Relaxed structures from a DFT study of interstitial Li at the C core of the basal 90° Shockley partial in SiC (P63mc)

They can include metastable forms and reference structures, such as a clean host or a free molecule. Learned potentials proposed many of the starting structures, and made any amorphous part.

The defect in the dipole's cell (C448LiSi448, charge -1), relaxed in r2SCAN:
897
Lattice="19.5304 -20.1947 -1.4829 17.7455 20.1947 1.5496 0 0 12.3107" pbc="T T T"
C 19.079 -17.975 -0.014
Si 20.873 -17.346 -0.006
C 20.963 -15.453 0.011
C 15.676 -15.431 -0.005
Si 17.449 -14.808 0.005
Si 22.754 -14.823 0.02
C 17.492 -12.918 0.02
C 22.802 -12.919 0.035
Si 15.73 -12.286 0.017
Si 21.032 -12.289 0.031
Si 26.371 -12.304 0.049
C 10.427 -10.407 0.024
C 15.738 -10.411 0.029
C 21.051 -10.397 0.042
Si 13.967 -9.791 0.027
Si 19.273 -9.77 0.038
C 8.655 -7.93 0.018
C 13.957 -7.922 0.037
C 19.263 -7.879 0.048
Si 10.431 -7.344 0.04
Si 15.715 -7.281 0.044
C 31.814 -5.325 0.03
Si 12.201 -4.886 0.042
Si 6.966 -4.793 0.003
Si 28.185 -4.579 0.034
C 12.211 -3.062 0.039
C 7.055 -2.901 -0.013
C 33.73 -2.82 0.005
C 28.176 -2.605 -0.001
Si 5.348 -2.228 -0.048
Si 31.964 -2.156 -0.016
Si 13.545 0.23 0.046
C 26.392 -10.39 0.053
Si 24.614 -9.745 0.051
C 24.62 -7.831 0.061
C 29.973 -7.83 0.05
Si 21.032 -7.239 0.057
Si 26.402 -7.178 0.064
C 10.44 -5.498 0.062
C 15.683 -5.406 0.054
C 20.991 -5.35 0.071
C 26.392 -5.258 0.075
Si 17.427 -4.749 0.065
Si 22.755 -4.697 0.083
C 17.337 -2.861 0.077
C 22.65 -2.804 0.108
Si 10.522 -2.394 0.133
Si 15.549 -2.25 0.074
Si 20.825 -2.195 0.095
Si 26.237 -2.076 0.125
C 15.348 -0.366 0.088
C 20.618 -0.311 0.105
Si 18.811 0.305 0.085
Si 24.059 0.37 0.181
C 25.852 -0.22 0.291
C 10.987 -0.574 0.477
C 12.447 -0.56 1.296
C 29.615 -0.197 1.303
C 8.117 -0.378 1.447
Si 4.709 0.306 1.434
Si 31.401 0.382 1.431
Si 18.225 -17.339 1.526
C 18.313 -15.448 1.542
Si 14.821 -14.781 1.535
C 7.81 -5.435 1.548
C 4.44 -2.856 1.494
C 30.998 -2.765 1.534
Si 7.94 -2.274 1.525
Si 2.707 -2.21 1.486
Si 34.663 -2.193 1.539
Si 29.211 -2.054 1.5
C 2.892 -0.314 1.452
C 34.862 -0.299 1.502
Si 36.66 0.328 1.523
C 4.886 2.197 1.471
C 31.573 2.271 1.504
Si 6.713 2.797 1.479
Si 33.345 2.877 1.523
Si 28.157 3.024 1.525
C 6.779 4.701 1.51
C 28.169 4.872 1.541
Si 8.586 5.311 1.544
Si 29.938 5.452 1.542
C 8.614 7.235 1.545
C 12.198 9.765 1.545
Si 10.424 10.433 1.541
Si 15.769 10.389 1.549
C 15.799 12.295 1.534
C 21.11 12.294 1.546
Si 17.585 12.923 1.535
Si 12.242 12.965 1.528
C 17.646 14.817 1.521
C 22.933 14.796 1.539
Si 14.098 15.476 1.511
Si 19.438 15.451 1.523
C 19.549 17.348 1.503
Si 17.803 17.99 1.494
C 23.628 -15.464 1.558
Si 20.094 -14.816 1.552
C 14.849 -12.901 1.553
C 20.143 -12.919 1.566
C 25.472 -12.933 1.585
Si 13.085 -12.274 1.552
Si 18.376 -12.292 1.562
Si 23.699 -12.291 1.578
C 13.087 -10.41 1.565
C 18.39 -10.407 1.574
C 23.721 -10.388 1.587
Si 11.314 -9.798 1.566
Si 16.617 -9.78 1.571
Si 21.94 -9.758 1.584
Si 27.286 -9.746 1.595
C 11.312 -7.938 1.578
C 16.604 -7.898 1.582
C 21.936 -7.857 1.595
C 27.298 -7.819 1.599
Si 7.783 -7.304 1.552
Si 13.078 -7.32 1.584
Si 18.367 -7.26 1.588
Si 23.712 -7.212 1.602
Si 29.081 -7.175 1.588
C 13.065 -5.465 1.596
C 18.328 -5.382 1.6
C 23.68 -5.314 1.618
C 29.097 -5.24 1.575
Si 9.582 -4.843 1.593
Si 14.802 -4.788 1.601
Si 20.08 -4.727 1.613
Si 30.926 -4.666 1.565
Si 25.457 -4.647 1.624
C 9.627 -2.98 1.633
C 14.746 -2.908 1.61
C 19.98 -2.837 1.629
Si 12.974 -2.364 1.57
Si 18.175 -2.222 1.624
C 17.999 -0.338 1.609
C 10.276 2.111 1.59
C 15.919 2.158 1.595
C 21.247 2.224 1.625
C 26.423 2.394 1.633
Si 12.161 2.695 1.566
Si 17.681 2.806 1.607
Si 22.981 2.877 1.633
C 12.166 4.627 1.561
C 17.593 4.701 1.591
C 22.913 4.764 1.603
Si 13.966 5.281 1.568
Si 19.36 5.351 1.595
Si 24.655 5.439 1.593
C 13.965 7.203 1.562
C 19.326 7.248 1.579
C 24.638 7.311 1.578
C 29.946 7.32 1.56
Si 12.184 7.847 1.556
Si 17.54 7.857 1.572
Si 22.863 7.904 1.579
Si 28.174 7.93 1.563
C 17.543 9.754 1.558
C 22.858 9.779 1.568
Si 21.09 10.403 1.56
Si 26.398 10.4 1.571
Si 22.886 12.913 1.55
C 25.369 -2.748 1.659
Si 23.508 -2.16 1.654
C 23.241 -0.281 1.704
Si 9.875 0.229 1.673
Si 16.16 0.247 1.656
Si 21.441 0.331 1.655
Si 26.627 0.549 1.873
Si 28.827 0.55 2.805
Si 5.32 -2.228 3.035
C 5.477 -0.332 2.996
C 32.227 -0.268 2.984
Si 2.033 0.32 2.999
Si 7.27 0.278 2.986
Si 34.022 0.343 3.035
C 2.205 2.212 3.015
C 7.549 2.167 3.042
C 28.999 2.396 3.043
Si 4.013 2.833 3.021
Si 30.756 2.942 3.05
C 16.888 17.355 3.035
C 19.079 -17.977 3.066
Si 20.873 -17.348 3.076
C 20.963 -15.454 3.09
C 15.676 -15.431 3.072
Si 17.45 -14.809 3.082
Si 22.754 -14.824 3.1
C 17.492 -12.918 3.098
C 22.803 -12.919 3.114
Si 15.73 -12.285 3.095
Si 21.032 -12.29 3.109
Si 26.37 -12.305 3.131
C 10.426 -10.406 3.101
C 15.738 -10.411 3.108
C 21.051 -10.397 3.12
C 26.392 -10.39 3.132
Si 13.966 -9.789 3.108
Si 19.273 -9.77 3.117
Si 24.614 -9.745 3.129
C 8.658 -7.922 3.092
C 13.958 -7.92 3.123
C 19.263 -7.879 3.128
C 24.619 -7.831 3.139
C 29.973 -7.831 3.128
Si 10.431 -7.321 3.112
Si 15.717 -7.282 3.124
Si 21.032 -7.24 3.136
Si 26.402 -7.179 3.141
C 10.435 -5.464 3.129
C 15.687 -5.413 3.138
C 31.814 -5.325 3.107
Si 6.96 -4.783 3.076
Si 12.19 -4.832 3.132
Si 17.434 -4.757 3.145
Si 28.185 -4.579 3.111
C 12.185 -2.975 3.139
C 7.035 -2.895 3.053
C 33.732 -2.82 3.082
C 28.176 -2.605 3.077
Si 31.965 -2.156 3.061
Si 12.279 0.121 3.094
C 12.984 2.041 3.115
C 18.598 2.19 3.148
C 34.188 2.232 3.061
Si 14.933 2.729 3.088
Si 9.393 2.757 3.123
C 14.863 4.635 3.114
C 9.458 4.665 3.105
C 20.263 4.728 3.137
C 25.537 4.838 3.132
C 30.801 4.815 3.076
Si 5.899 5.348 3.056
Si 11.269 5.272 3.106
Si 16.665 5.302 3.121
Si 22.018 5.382 3.138
Si 27.292 5.473 3.09
C 11.287 7.204 3.095
C 16.642 7.214 3.109
C 21.988 7.271 3.12
C 27.289 7.335 3.1
Si 14.858 7.837 3.101
Si 9.512 7.864 3.088
Si 20.208 7.879 3.115
Si 25.515 7.927 3.113
C 14.871 9.746 3.088
C 9.53 9.787 3.08
C 20.205 9.767 3.1
C 25.512 9.79 3.11
Si 13.097 10.4 3.082
Si 18.434 10.393 3.092
Si 23.742 10.408 3.104
C 13.125 12.316 3.069
C 18.461 12.293 3.077
C 23.754 12.288 3.093
Si 14.918 12.932 3.068
Si 20.24 12.923 3.08
C 14.975 14.83 3.053
C 20.297 14.813 3.066
Si 22.081 15.443 3.069
Si 16.778 15.457 3.055
C 20.992 -5.352 3.15
C 26.392 -5.259 3.153
Si 22.756 -4.699 3.162
C 17.353 -2.888 3.159
C 22.651 -2.806 3.188
Si 10.474 -2.312 3.173
Si 15.563 -2.24 3.162
Si 20.826 -2.2 3.174
Si 26.237 -2.076 3.202
C 15.483 -0.434 3.167
C 20.618 -0.316 3.19
Si 18.81 0.294 3.16
C 23.864 2.261 3.178
Si 20.346 2.839 3.158
Si 25.563 2.976 3.169
C 10.505 -0.426 3.252
Si 24.059 0.369 3.258
C 25.852 -0.22 3.368
Li 14.183 0.741 4.101
C 29.616 -0.197 4.38
C 8.005 -0.378 4.52
C 2.853 -0.316 4.548
Si 4.646 0.306 4.544
Si 31.403 0.382 4.508
C 17.976 19.886 4.546
Si 18.224 -17.339 4.605
C 23.624 -15.461 4.643
C 18.312 -15.448 4.62
Si 14.821 -14.781 4.613
Si 20.092 -14.816 4.629
C 14.848 -12.9 4.63
C 20.142 -12.918 4.644
Si 13.084 -12.272 4.629
Si 18.375 -12.291 4.64
C 13.084 -10.409 4.643
Si 11.312 -9.792 4.641
C 11.308 -7.929 4.649
Si 7.783 -7.305 4.625
C 7.806 -5.438 4.617
Si 30.927 -4.666 4.643
C 4.426 -2.864 4.577
C 30.999 -2.765 4.612
Si 7.892 -2.27 4.597
Si 2.694 -2.213 4.57
Si 34.663 -2.194 4.617
Si 29.211 -2.054 4.578
C 34.862 -0.299 4.581
Si 36.66 0.327 4.604
C 4.866 2.197 4.572
C 31.574 2.271 4.582
Si 6.691 2.805 4.594
Si 33.346 2.876 4.6
Si 28.157 3.024 4.603
C 6.771 4.706 4.607
C 28.169 4.872 4.619
Si 8.58 5.309 4.645
Si 29.938 5.452 4.619
C 8.612 7.233 4.632
C 13.963 7.196 4.641
C 29.946 7.32 4.637
Si 12.183 7.843 4.633
Si 17.539 7.855 4.644
Si 28.174 7.931 4.641
C 12.197 9.762 4.622
C 17.542 9.753 4.63
C 22.858 9.781 4.643
Si 10.424 10.431 4.618
Si 15.768 10.388 4.623
Si 21.09 10.404 4.636
Si 26.399 10.405 4.647
C 15.798 12.294 4.609
C 21.11 12.294 4.622
Si 17.584 12.922 4.611
Si 22.885 12.915 4.627
Si 12.242 12.965 4.605
C 17.645 14.817 4.597
C 22.929 14.798 4.615
Si 14.099 15.476 4.588
Si 19.436 15.451 4.6
C 19.546 17.349 4.579
Si 17.8 17.99 4.571
C 25.469 -12.93 4.668
Si 23.697 -12.289 4.658
C 18.39 -10.407 4.652
C 23.72 -10.387 4.665
Si 16.616 -9.779 4.65
Si 21.94 -9.758 4.662
Si 27.286 -9.745 4.673
C 16.605 -7.896 4.664
C 21.936 -7.857 4.673
C 27.298 -7.819 4.677
Si 13.071 -7.303 4.66
Si 18.367 -7.26 4.671
Si 23.713 -7.212 4.68
Si 29.081 -7.174 4.665
C 13.052 -5.44 4.678
C 18.328 -5.381 4.687
C 23.681 -5.315 4.696
C 29.097 -5.24 4.653
Si 9.569 -4.824 4.659
Si 14.799 -4.784 4.679
Si 20.082 -4.731 4.694
Si 25.457 -4.647 4.702
C 9.596 -2.952 4.685
C 14.735 -2.927 4.696
C 19.985 -2.842 4.714
C 25.37 -2.748 4.737
Si 12.972 -2.292 4.696
Si 18.181 -2.241 4.699
Si 23.509 -2.16 4.732
C 12.774 -0.507 4.726
C 18.033 -0.355 4.728
Si 16.238 0.194 4.693
Si 21.444 0.331 4.736
C 10.26 2.091 4.703
C 15.887 2.127 4.655
C 21.248 2.224 4.701
C 26.423 2.394 4.71
Si 12.134 2.682 4.684
Si 17.664 2.795 4.67
Si 22.982 2.877 4.709
C 12.159 4.617 4.657
C 17.584 4.692 4.663
C 22.913 4.764 4.679
Si 13.962 5.27 4.656
Si 19.355 5.346 4.667
Si 24.655 5.439 4.67
C 19.323 7.245 4.653
C 24.637 7.311 4.655
Si 22.863 7.905 4.655
C 23.243 -0.281 4.783
Si 9.792 0.211 4.817
Si 26.627 0.548 4.95
Si 28.828 0.549 5.882
Si 7.233 0.25 6.047
C 19.075 -17.976 6.146
C 15.676 -15.431 6.149
Si 6.947 -4.814 6.147
C 7.012 -2.944 6.121
Si 5.309 -2.244 6.12
Si 31.965 -2.156 6.139
C 5.451 -0.345 6.09
C 32.227 -0.269 6.061
Si 2.023 0.32 6.096
Si 34.021 0.342 6.114
C 7.562 2.142 6.144
C 2.198 2.212 6.103
C 34.188 2.232 6.139
C 28.999 2.396 6.121
Si 4.005 2.837 6.115
Si 30.756 2.942 6.127
Si 5.895 5.352 6.145
C 13.125 12.317 6.146
Si 14.919 12.932 6.145
C 14.976 14.83 6.13
C 20.292 14.81 6.143
Si 22.075 15.437 6.148
Si 16.778 15.457 6.133
C 16.888 17.355 6.114
Si 20.867 -17.345 6.158
C 20.959 -15.452 6.169
Si 17.448 -14.808 6.159
Si 22.748 -14.819 6.18
C 17.491 -12.917 6.175
C 22.8 -12.916 6.192
Si 15.729 -12.284 6.172
Si 21.03 -12.288 6.187
Si 26.372 -12.304 6.211
C 10.426 -10.404 6.177
C 15.736 -10.409 6.185
C 21.051 -10.396 6.197
C 26.393 -10.389 6.21
Si 13.964 -9.786 6.183
Si 19.273 -9.77 6.195
Si 24.615 -9.745 6.207
C 8.654 -7.925 6.168
C 13.954 -7.914 6.196
C 19.265 -7.879 6.208
C 24.62 -7.831 6.217
C 29.973 -7.828 6.205
Si 10.426 -7.322 6.183
Si 15.714 -7.278 6.204
Si 21.033 -7.239 6.214
Si 26.402 -7.178 6.219
C 10.42 -5.466 6.198
C 15.679 -5.406 6.221
C 20.993 -5.351 6.23
C 26.393 -5.258 6.231
C 31.814 -5.324 6.185
Si 12.163 -4.81 6.214
Si 17.422 -4.748 6.224
Si 22.757 -4.698 6.24
Si 28.186 -4.579 6.189
C 12.113 -2.938 6.236
C 17.327 -2.86 6.24
C 33.732 -2.82 6.16
C 28.177 -2.605 6.154
Si 15.526 -2.247 6.23
Si 13.388 0.2 6.245
C 13.19 2.12 6.194
C 18.597 2.197 6.218
Si 9.434 2.72 6.242
Si 14.981 2.767 6.202
Si 20.347 2.844 6.23
Si 25.563 2.976 6.246
C 9.471 4.646 6.203
C 14.904 4.671 6.192
C 20.263 4.732 6.211
C 25.537 4.839 6.209
C 30.801 4.815 6.154
Si 11.278 5.279 6.193
Si 16.682 5.323 6.197
Si 22.019 5.383 6.212
Si 27.292 5.474 6.168
C 11.288 7.208 6.176
C 16.654 7.228 6.186
C 21.988 7.272 6.195
C 27.288 7.335 6.177
Si 14.866 7.844 6.175
Si 9.513 7.866 6.17
Si 20.209 7.879 6.189
Si 25.515 7.928 6.189
C 9.53 9.789 6.159
C 14.873 9.751 6.162
C 20.205 9.766 6.174
C 25.512 9.791 6.185
Si 13.098 10.402 6.158
Si 18.433 10.393 6.167
Si 23.742 10.408 6.18
C 18.459 12.292 6.152
C 23.753 12.287 6.169
Si 20.237 12.921 6.157
C 22.653 -2.805 6.267
Si 10.352 -2.34 6.287
Si 20.83 -2.197 6.254
Si 26.238 -2.076 6.28
C 15.315 -0.364 6.251
C 20.629 -0.312 6.276
Si 18.83 0.304 6.258
Si 24.06 0.37 6.337
C 23.864 2.262 6.256
C 25.853 -0.22 6.446
C 9.762 -0.532 6.625
C 8.229 -0.535 7.382
C 29.616 -0.198 7.457
C 2.868 -0.317 7.64
Si 4.673 0.305 7.638
Si 31.402 0.382 7.585
C 17.97 19.885 7.634
Si 18.221 -17.337 7.683
C 23.623 -15.458 7.718
C 18.31 -15.447 7.698
Si 14.821 -14.781 7.69
Si 20.09 -14.814 7.708
C 14.848 -12.901 7.708
C 20.141 -12.917 7.722
C 25.467 -12.929 7.744
Si 13.083 -12.273 7.706
Si 18.374 -12.291 7.718
Si 23.696 -12.288 7.735
C 13.083 -10.41 7.718
C 18.389 -10.406 7.73
C 23.72 -10.386 7.743
Si 11.312 -9.793 7.717
Si 16.616 -9.779 7.727
Si 21.94 -9.757 7.74
C 11.306 -7.929 7.724
C 16.605 -7.896 7.739
Si 7.776 -7.321 7.705
Si 13.068 -7.303 7.732
Si 18.367 -7.257 7.746
Si 29.081 -7.173 7.743
C 7.793 -5.463 7.697
C 13.043 -5.437 7.747
C 29.097 -5.239 7.73
Si 30.927 -4.666 7.721
C 4.43 -2.871 7.665
C 30.999 -2.765 7.689
Si 7.891 -2.369 7.655
Si 2.7 -2.214 7.655
Si 34.662 -2.194 7.696
Si 29.211 -2.054 7.655
C 34.859 -0.299 7.662
Si 36.655 0.327 7.687
C 4.876 2.199 7.656
C 15.934 2.181 7.744
C 31.573 2.271 7.659
Si 12.284 2.749 7.746
Si 6.712 2.799 7.674
Si 33.345 2.876 7.678
Si 28.157 3.024 7.68
C 6.777 4.703 7.688
C 12.214 4.659 7.728
C 17.602 4.713 7.741
C 28.169 4.872 7.696
Si 8.591 5.302 7.728
Si 14 5.308 7.729
Si 19.366 5.357 7.746
Si 24.655 5.44 7.747
Si 29.938 5.452 7.696
C 8.615 7.231 7.712
C 13.977 7.221 7.718
C 19.33 7.253 7.731
C 24.638 7.312 7.731
C 29.945 7.32 7.714
Si 12.19 7.851 7.711
Si 17.546 7.865 7.722
Si 22.863 7.904 7.732
Si 28.174 7.932 7.717
C 12.2 9.768 7.699
C 17.544 9.759 7.708
C 22.857 9.779 7.719
Si 10.425 10.435 7.696
Si 15.77 10.391 7.7
Si 21.087 10.401 7.713
Si 26.398 10.403 7.723
C 15.798 12.297 7.686
C 21.105 12.289 7.699
Si 17.584 12.922 7.689
Si 22.879 12.905 7.704
Si 12.242 12.966 7.683
C 17.644 14.816 7.676
C 22.918 14.782 7.692
Si 19.435 15.449 7.68
Si 14.099 15.476 7.666
C 19.544 17.347 7.665
Si 17.798 17.989 7.654
Si 27.287 -9.743 7.75
C 21.937 -7.857 7.752
C 27.298 -7.817 7.755
Si 23.713 -7.211 7.758
C 18.326 -5.374 7.76
C 23.682 -5.314 7.774
Si 9.564 -4.88 7.753
Si 14.78 -4.771 7.753
Si 20.079 -4.725 7.769
Si 25.458 -4.647 7.78
C 9.58 -3.047 7.81
C 14.689 -2.882 7.771
C 19.976 -2.833 7.787
C 25.37 -2.747 7.816
Si 12.898 -2.284 7.778
Si 18.171 -2.217 7.773
Si 23.51 -2.158 7.811
C 12.582 -0.404 7.827
C 17.981 -0.332 7.782
Si 16.166 0.283 7.758
Si 21.448 0.335 7.818
C 10.477 2.104 7.784
C 21.247 2.227 7.778
C 26.423 2.394 7.788
Si 17.693 2.821 7.754
Si 22.982 2.879 7.786
C 22.913 4.766 7.756
C 23.245 -0.279 7.864
Si 10.699 0.209 8.001
Si 26.628 0.549 8.028
Si 7.496 0.223 9.028
Si 28.828 0.55 8.959
C 5.606 -0.346 9.12
C 32.225 -0.269 9.14
C 19.074 -17.974 9.222
Si 20.867 -17.343 9.232
C 15.675 -15.431 9.227
C 20.958 -15.45 9.246
Si 17.448 -14.808 9.238
Si 15.73 -12.285 9.25
C 8.653 -7.93 9.249
Si 6.954 -4.823 9.233
C 7.034 -2.951 9.217
C 33.73 -2.82 9.239
C 28.177 -2.605 9.232
Si 5.343 -2.24 9.191
Si 31.964 -2.156 9.217
Si 2.029 0.322 9.173
Si 34.018 0.343 9.193
C 7.655 2.125 9.181
C 2.199 2.216 9.179
C 34.185 2.233 9.217
C 28.999 2.396 9.198
Si 4.006 2.84 9.186
Si 30.756 2.942 9.205
C 30.801 4.814 9.231
Si 5.894 5.353 9.217
Si 27.292 5.474 9.245
Si 9.517 7.871 9.244
C 9.532 9.792 9.235
C 14.876 9.759 9.242
Si 13.1 10.405 9.236
Si 18.433 10.395 9.246
C 13.125 12.319 9.224
C 18.458 12.293 9.232
C 23.746 12.277 9.247
Si 14.919 12.932 9.223
Si 20.236 12.918 9.235
C 14.976 14.83 9.209
C 20.292 14.807 9.223
Si 22.076 15.43 9.229
Si 16.778 15.456 9.212
C 16.887 17.354 9.195
Si 22.748 -14.819 9.255
C 17.491 -12.917 9.253
C 22.799 -12.916 9.269
Si 21.03 -12.288 9.264
Si 26.372 -12.302 9.283
C 10.427 -10.406 9.254
C 15.737 -10.411 9.262
C 21.05 -10.395 9.275
C 26.393 -10.388 9.287
Si 13.966 -9.791 9.257
Si 19.273 -9.769 9.271
Si 24.615 -9.744 9.284
C 13.957 -7.921 9.264
C 19.263 -7.877 9.283
C 24.62 -7.83 9.295
C 29.973 -7.828 9.283
Si 10.429 -7.339 9.269
Si 15.714 -7.277 9.275
Si 21.033 -7.238 9.291
Si 26.403 -7.178 9.297
C 10.429 -5.49 9.29
C 15.679 -5.4 9.285
C 20.991 -5.349 9.306
C 26.393 -5.258 9.309
C 31.814 -5.324 9.263
Si 12.17 -4.832 9.291
Si 17.423 -4.745 9.296
Si 22.756 -4.697 9.317
Si 28.186 -4.579 9.267
C 12.123 -2.954 9.316
C 17.328 -2.855 9.306
C 22.649 -2.803 9.343
Si 15.539 -2.239 9.296
Si 20.824 -2.194 9.329
C 15.343 -0.352 9.292
C 20.612 -0.31 9.346
Si 13.531 0.26 9.276
Si 18.804 0.31 9.322
C 13.249 2.158 9.282
C 18.604 2.205 9.302
C 23.864 2.263 9.333
Si 9.536 2.692 9.3
Si 15.02 2.801 9.284
Si 20.352 2.847 9.312
Si 25.563 2.977 9.324
C 9.503 4.634 9.27
C 14.926 4.697 9.272
C 20.267 4.736 9.291
C 25.537 4.839 9.287
Si 11.302 5.288 9.263
Si 16.698 5.339 9.277
Si 22.021 5.385 9.292
C 11.295 7.215 9.251
C 16.662 7.24 9.264
C 21.99 7.273 9.274
C 27.289 7.335 9.254
Si 14.874 7.857 9.255
Si 20.211 7.882 9.269
Si 25.515 7.927 9.267
C 20.205 9.767 9.254
C 25.511 9.789 9.263
Si 23.739 10.402 9.258
Si 10.366 -2.388 9.383
Si 26.239 -2.075 9.358
Si 24.064 0.371 9.415
C 25.856 -0.22 9.525
C 9.976 -0.55 9.738
C 8.37 -0.514 10.475
C 29.614 -0.197 10.535
C 4.444 -2.862 10.734
Si 7.943 -2.347 10.739
Si 2.712 -2.211 10.725
Si 29.211 -2.054 10.733
C 2.91 -0.314 10.694
C 34.858 -0.299 10.739
Si 4.741 0.304 10.67
Si 31.4 0.382 10.664
C 4.898 2.197 10.707
C 31.572 2.271 10.737
Si 6.735 2.786 10.709
C 6.786 4.696 10.744
Si 14.099 15.476 10.744
C 19.546 17.346 10.744
Si 17.8 17.989 10.733
C 17.973 19.886 10.713
Si 18.222 -17.337 10.76
C 23.628 -15.462 10.788
C 18.311 -15.447 10.776
Si 14.821 -14.782 10.768
Si 20.091 -14.814 10.785
C 14.849 -12.902 10.786
C 20.141 -12.917 10.8
C 25.47 -12.932 10.816
Si 13.085 -12.274 10.784
Si 18.375 -12.291 10.795
Si 23.698 -12.289 10.811
C 13.086 -10.411 10.795
C 18.389 -10.406 10.806
C 23.721 -10.387 10.82
Si 11.313 -9.8 10.797
Si 16.616 -9.778 10.803
Si 21.94 -9.757 10.817
Si 27.287 -9.744 10.828
C 11.31 -7.94 10.807
C 16.603 -7.895 10.813
C 21.937 -7.857 10.828
C 27.298 -7.818 10.833
Si 7.779 -7.318 10.787
Si 13.077 -7.323 10.803
Si 18.366 -7.257 10.822
Si 23.713 -7.211 10.835
Si 29.081 -7.174 10.821
C 7.803 -5.456 10.784
C 13.064 -5.469 10.808
C 18.324 -5.373 10.834
C 29.097 -5.24 10.809
Si 9.579 -4.885 10.844
Si 14.796 -4.782 10.827
Si 20.078 -4.724 10.845
Si 30.926 -4.666 10.799
C 14.733 -2.896 10.834
C 30.998 -2.765 10.767
Si 12.966 -2.301 10.832
Si 34.661 -2.193 10.774
C 12.798 -0.404 10.794
Si 16.157 0.285 10.849
Si 36.655 0.328 10.762
C 15.933 2.182 10.833
Si 12.309 2.765 10.827
Si 17.695 2.821 10.84
Si 33.344 2.877 10.756
Si 28.157 3.024 10.758
C 12.225 4.67 10.804
C 17.603 4.714 10.823
C 22.914 4.766 10.836
C 28.169 4.872 10.774
Si 8.594 5.309 10.78
Si 14.008 5.317 10.807
Si 19.367 5.358 10.827
Si 24.655 5.44 10.825
Si 29.938 5.452 10.774
C 8.615 7.236 10.778
C 13.98 7.227 10.795
C 19.331 7.253 10.811
C 24.638 7.311 10.81
C 29.946 7.32 10.792
Si 12.192 7.855 10.788
Si 17.547 7.867 10.804
Si 22.863 7.903 10.812
Si 28.174 7.931 10.794
C 12.2 9.771 10.777
C 17.545 9.761 10.789
C 22.857 9.777 10.8
Si 10.426 10.437 10.773
Si 15.77 10.392 10.781
Si 21.087 10.401 10.793
Si 26.397 10.399 10.803
C 15.798 12.297 10.766
C 21.105 12.289 10.778
Si 17.584 12.922 10.768
Si 22.879 12.903 10.783
Si 12.242 12.967 10.761
C 17.645 14.816 10.755
C 22.922 14.779 10.773
Si 19.436 15.449 10.759
C 23.681 -5.314 10.851
Si 25.457 -4.647 10.857
C 9.618 -3.045 10.918
C 19.973 -2.833 10.862
C 25.369 -2.747 10.892
Si 18.167 -2.218 10.851
Si 23.509 -2.158 10.887
C 17.969 -0.332 10.855
C 23.244 -0.279 10.937
Si 21.444 0.335 10.889
C 10.524 2.088 10.87
C 21.249 2.227 10.857
C 26.423 2.394 10.866
Si 22.983 2.88 10.865
Si 11.021 0.187 11.055
Si 26.627 0.549 11.107
Si 28.827 0.55 12.038
Si 7.482 0.253 12.142
C 5.605 -0.337 12.187
C 32.224 -0.268 12.217
Si 2.043 0.322 12.23
C 7.628 2.15 12.236
C 2.206 2.215 12.247
Si 4.017 2.835 12.247
Si 34.018 0.343 12.269
C 34.186 2.233 12.295
C 28.999 2.397 12.276
Si 9.479 2.74 12.321
Si 30.756 2.942 12.283
C 9.484 4.661 12.318
C 30.801 4.815 12.309
Si 5.9 5.348 12.282
Si 11.286 5.291 12.33
Si 27.292 5.474 12.323
C 11.292 7.216 12.325
C 16.657 7.233 12.343
C 27.289 7.335 12.332
Si 14.868 7.85 12.337
Si 9.515 7.87 12.317
Si 20.21 7.881 12.349
Si 25.515 7.926 12.346
C 9.53 9.791 12.312
C 14.874 9.755 12.323
C 20.205 9.767 12.335
C 25.512 9.788 12.343
Si 13.099 10.404 12.316
Si 18.434 10.394 12.327
Si 23.74 10.403 12.338
C 13.125 12.318 12.303
C 18.46 12.293 12.311
C 23.75 12.28 12.326
Si 14.919 12.932 12.302
Si 20.239 12.921 12.314
C 14.975 14.83 12.287
C 20.297 14.81 12.301
Si 22.082 15.437 12.305
Si 16.777 15.456 12.289
C 16.886 17.354 12.271
C 13.22 2.13 12.38
C 18.603 2.201 12.382
C 23.864 2.262 12.412
Si 15 2.784 12.372
Si 20.35 2.844 12.392
Si 25.563 2.976 12.402
C 14.912 4.684 12.352
C 20.265 4.733 12.372
C 25.537 4.839 12.366
Si 16.688 5.33 12.358
Si 22.02 5.384 12.372
C 21.989 7.273 12.354
C 17.982 19.887 13.78
